First-principles data

## association complex formed by SiHCl3 and AlI3 in the gas phase before they exchange ligands to yield SiCl3I and AlHI2, multiplicity: singlet
r²SCAN-D4//ωB97X-D3(BJ) results
remark: not checked against measurements
relative enthalpy ΔH at 298 K (isolated reactants taken as zero): -22.2 kJ/mol

## Si(001)-(2×1)-H surface with SB steps (rebonded), reaction PH3(g) + H* → PH2* + H2(g) (exchange with a surface group; the two bonds swap partners) at a surface Si atom that is rebonded to a step, 4.73 nm² surface cell
transition-state theory on ωB97M-V//r²SCAN+rVV10 results
remark: not checked against measurements
common logarithm of the barrier-crossing frequency per free site, in s⁻¹, from the gas at 1 Torr and 400 °C: -14.3
common logarithm of the barrier-crossing frequency per free site, in s⁻¹, from the gas at 1 Torr and 600 °C: -10.3
common logarithm of the barrier-crossing frequency per free site, in s⁻¹, from the gas at 1 Torr and 800 °C: -7.7
common logarithm of the barrier-crossing frequency per free site, in s⁻¹, from the gas at 1 Torr and 1000 °C: -5.9
log₁₀ of the first-order rate constant for reaction from the adsorbed state, in s⁻¹, at 400 °C: -7.0
log₁₀ of the first-order rate constant for reaction from the adsorbed state, in s⁻¹, at 600 °C: -2.6

## monoclinic Hf0.5Zr0.5O2, space group P21/c, doped with strontium (3.12% of cation sites) and containing 1.56% compensating oxygen vacancies, in-plane lattice fixed to the polar phase's (111) plane at +2% biaxial strain, most stable orientation of this phase, one Zr16Hf15SrO63 special quasirandom structure
r²SCAN+rVV10 results
remark: not checked against measurements
shortest axis of the pseudocubic unit cell: 4.966 Å
length of the middle pseudocubic axis: 5.133 Å
pseudocubic long-axis length: 5.329 Å

## Sc-O bond breaking by HF(aq) plus H3O⁺(aq) in Sc2O3 modeled as a Sc(OH)2(H2O)-OSc(OH)2(H2O) cluster, 1 M pre-complexed etchant, +3 explicit H2O, new metal-ligand bond forms first
LC-ωPBE-D3(BJ)/SMD//B3LYP-D4 results
remark: this method missed its lab check; the metal has fewer neighbors than in many solids, so may react far more easily than its film; the metal may hold too few waters; ωB97M-V's barriers on metals are below measured ones; forms with a further bridge, which can be much lower, were left out
maximum Gibbs energy rise from the reactants or any minimum to a later transition state at 25 °C: 55.0 kJ/mol
lg(k/s⁻¹) per bond from Eyring theory at 25 °C and c(preassociated etchant) = 1 mol/L: 3.2

## ZrCl4* on hexagonal La2O3(0001) hydroxylated to 10.0 OH per nm², molecular adsorption, coverage 0.83 nm⁻²
r²SCAN+rVV10 results
remark: one of several forms of this termination; the surface is metastable, as it has a lower form; a bond of the surface opens
d_min(Cl_ads-La_surf): 3.11 Å
d_min(Zr_ads-O_surf): 1.97 Å
O-H(surf)···Cl hydrogen bond length (shortest, H···Cl): 2.15 Å
largest Zr-Cl bond length change, adsorbed minus free molecule: 0.275 Å

## antipolar orthorhombic (Pbca) ZrO2 with Ge on 12.5% of the cation sites, with the dopants clustered on neighbouring sites, stress-free, Zr28Ge4O64 cell
DFT (LDA) results
remark: not checked against measurements
energy relative to the polar o-phase (Pca2_1): 52.1 meV per formula unit

## aqueous-phase silicon–nitrogen bond scission by HF in silicon oxynitride modeled as the Si(OSiH3)2(NH2)-NHSiH3 cluster, with 3 extra explicit water molecules and 1 M etchant, via an associative route
ωB97M-V/SMD//B3LYP-D4 results
remark: this method missed its lab check
Gibbs energy change ΔG for forming the prereaction complex from the separated reactants at 25 °C: 16.6 kJ/mol
ΔG‡(TS1) vs. separated reactants (Si–F formation, 25 °C): 23.7 kJ/mol
Gibbs energy change from the separated reactants to the first intermediate (adduct) at 25 °C: -30.6 kJ/mol
relative free energy of TS2 at 25 °C (Si-O bond formation, separated reactants taken as zero): 11.9 kJ/mol
Gibbs free energy of the second intermediate (adduct) relative to the separated reactants at 25 °C: 4.5 kJ/mol
ΔG(separated reactants → TS3) at 25 °C with 2 H transfers in TS3: 26.0 kJ/mol

## a-HfO2 functionalized with OH at 6.7 groups/nm², Cl atom (bonded to Si, and to Hf of the surface) of intact adsorbed SiCl4, 0.84 nm⁻² coverage
HSE06 ΔSCF on r²SCAN+rVV10 geometries results
remark: its lab check passed, but had no case like this; one small patch, and a learned potential made the glass; at best metastable, as a reacted form is lower
Cl 2p3/2 binding energy (referenced to the vacuum level of the adsorbate-free surface, calibrated to one measured line): 203.13 eV

## rutile TiO2 (P42/mnm, #136), tungsten interstitial
DFT (r2SCAN) results
remark: the guest may have taken a host atom's site; this charge state isn't settled
shortest W–O bond length, q = +6: 1.80 Å
shortest W–O bond length, q = +4: 1.84 Å

## densified SiO2 glass, one He atom, at rest in the lowest-energy site of one cell, centered 3.01 Å from the nearest atom of the pristine glass, shortest contact He–O 3.01 Å
r²SCAN+rVV10 results
remark: the glass is a bond-switching model
rigid-host harmonic ω_max of the guest: 120 cm⁻¹
guest harm. vib. freq. (2nd highest, glass fixed): 100 cm⁻¹
3rd highest guest harmonic frequency in the frozen-host approximation: 60 cm⁻¹

## Si-terminated fluorite CoSi2(100) with a flat, clean surface, surface area per cell: 113 Å²
r²SCAN + Boltzmann transport results
remark: this method missed its lab check on pure metals; the bare face reconstructs in this cell
complement of the specularity parameter, 1 - p (0 for specular scattering): 0.634
(ρ_film − ρ_0)·t/2 for a thick film with two identical surfaces: 10.39 μΩ cm nm
unrelaxed 1 − p, with p the Fuchs specularity parameter (0 for specular reflection): 0.066
resistivity size-effect coefficient per surface, Δρ × t, thick-film limit, diffuse limit (p = 0): 16.38 μΩ cm nm

## amorphous oxide with a metal composition of In:Ga:Zn = 3:1:1, O atom (bonded to 2 In and 1 Zn at 1.92 to 2.15 Å), sample 1, generated by quenching, no defect introduced
HSE06 on r²SCAN geometries results
remark: such values missed their lab check; a learned potential made the glass
C_Q(¹⁷O): 5.23 MHz

## gas-phase reaction Al(CH3)3 + Si(OH)3(Si(OH)3) → Al(Si(OH)3)(CH3)2 + Si(OH)3(CH3), second reactant: a molecular model of an oxygen vacancy, which is an Si-Si bond; surface modeled: silica
ωB97X-D3(BJ) results
remark: another of the model's groups binds in the highest saddle, which may lie too low
S(TS) − ΣS(isolated starting reactants) at 298 K and 1 bar for step 2 of 2 on the singlet path: -198.8 J/(mol K)
ΔE_ZPE (separated reactants → transition state of singlet step 2 of 2): 13.6 kJ/mol

## the gas-phase dissociative ionization e⁻ + SiHF2I → SiHFI + F⁺ + 2 e⁻
PBE0-D3(BJ)//ωB97X-D3(BJ) results
remark: not checked against measurements
thermochemical onset at 0 K: 23.82 eV

## orthorhombic Al3Ni (Pnma, #62), aluminum-site vacancy, 8d Al sublattice
r²SCAN + dilute-defect thermodynamics results
remark: not checked against measurements
effective defect formation energy in the stoichiometric compound at low temperature: 1.62 eV

## Al0.67Sc0.33N:Ca (rock salt, 18.8 cation% Ca, 6.25% of N sites vacant for charge compensation), unstressed, disorder represented by a single Al23Sc16Ca9N45 quasirandom cell
r²SCAN+rVV10 results
effective coordination number around N: 4.3
mean interatomic distance from N to its bonded neighbors: 2.067 Å

## amorphous oxide with a metal composition of In:Ga:Zn = 4:1:1, Zn atom (neighbours O at 1.93, 1.95, 2.18 and 2.19 Å; H at 1.90 Å; nearest metal In at 2.76 Å; 1.9 Å from the defect) at an O vacancy holding two H (charge +2; as one H on metal and a hydroxyl; the missing O was bonded to 3 In and 1 Zn; nearest metals Zn at 1.9 Å, In at 2.1 Å, In at 2.2 Å, In at 2.4 Å and In at 3.6 Å)
LAK ΔSCF on r²SCAN geometries results
remark: not checked against measurements; a learned potential made the glass; without the cell's charged background, about 0.2 eV higher per unit of positive charge
Zn 2p binding energy relative to the average for zinc in the defect-free film: 0.64 eV

## tetragonal (P42/nmc) HfO2:Sr with Sr at a cation-site fraction of 3.12% and compensating V_O at an O-site fraction of 1.56%, in-plane lattice fixed to the polar phase's (111) plane at +3% biaxial strain, most stable orientation of this phase, one Hf31SrO63 special quasirandom structure
r²SCAN+rVV10 results
remark: the tetragonal cell is distorted, and is tetragonal only on average
mean Bader charge on Sr atoms: 1.60 e
mean Bader charge on Hf atoms: 2.73 e
mean Bader charge on O atoms: -1.37 e

## gaseous GeMe3(O2CH), name: (formato)trimethylgermane
ωB97M-V without VV10//ωB97X-D3(BJ) results
remark: not checked against measurements
static electronic polarizability (α_xx + α_yy + α_zz)/3: 12.8 Å^3

## amorphous Al2O3 with 7.2 OH per nm², reaction O-[C3H7Cl2Si]* + MoCl5 → O-MoCl4* + [C3H7Cl2Si]Cl at a full inhibitor layer of trichloro(propyl)silane (bound by Si(nPr)Cl3 + H* → SiC3H7Cl2* + HCl; 2.7 per nm²), less one molecule per cell,, 1.11 nm² cell, gas at 10 Pa
transition-state theory on optB88-vdW//r²SCAN+rVV10 results
remark: not checked against measurements; an unconfirmed saddle; one patch of a glass that a learned potential made; the slab has a lower form; with estimated vibrations
log10(net TOF / s⁻¹) at 250 °C, without competing reactions: -3.1
log10(net TOF / s⁻¹) at 400 °C, without competing reactions: -2.6
log10(net TOF / s⁻¹) at 550 °C, without competing reactions: -2.3

## amorphous Ga-Zn oxide (Ga:Zn = 1:5), Zn atom (neighbours O at 1.89, 1.94 and 2.03 Å; nearest metal Zn at 2.83 Å; 1.94 Å from the defect) at an O vacancy (charge +1; the missing O was bonded to 1 Ga and 2 Zn; nearest metals Ga at 1.8 Å, Zn at 1.9 Å, Zn at 2.0 Å, Zn at 3.2 Å and Ga at 3.2 Å)
LAK on r²SCAN geometries results
remark: not checked against measurements; a learned potential made the glass; the isotropic part lacks core polarization; this form is never the stable one in HSE06
contact hyperfine coupling to the Zn-67 nucleus: 110 MHz
⁶⁷Zn hyperfine coupling A_xx (smallest-magnitude principal value): 101 MHz
intermediate-magnitude principal value of the ⁶⁷Zn hyperfine tensor: 104 MHz
largest-magnitude principal component of the zinc-67 hyperfine interaction: 124 MHz

## the reaction SiCl2* → SiCl* + Cl* on Sc/Si-terminated ScSi(010) (axes c < a < b)
r²SCAN+rVV10//rev-vdW-DF2 results
remark: the same calculation in rev-vdW-DF2 missed its lab check; the barrier may be far too high, as the path may not begin at the reactant's lowest pose; only an estimate, as no saddle converged
activation energy from the adsorbed reactant: 0.60 eV
transition-state energy referenced to the vapor-phase reactant: -2.83 eV

## pristine Au(111), ordered monolayer of the carboxylic acid C5H10O2 (R-COOH → RCOO* + ½ H2, R = butyl), 5.49 molecules/nm², 2 per cell
rev-vdW-DF2 results
remark: this kind of calculation missed its lab check; such tilts were far too large; without the herringbone reconstruction
mean chain tilt from the substrate normal: 39 °

## vitreous Hf2Si2O5N2, reaction Hf-N + NH3 → Hf-NH2 + H-N of one molecule with one Hf-N bond, transition structure for one typical scissile bond (originally 2.33 Å), attack at Hf bearing 6 O and 1 N, leaving-group N attached to 1 Si and 3 Hf at 90°, 101° and 114° to the intact bond
r²SCAN+rVV10 results
remark: a learned potential made the glass; other bonds change too
q_Bader(attacked Hf): 2.62 e
Bader charge on the leaving N atom: -1.90 e
Bader charge q of the N from the incoming molecule: -1.40 e
transferred-H Bader charge: 0.44 e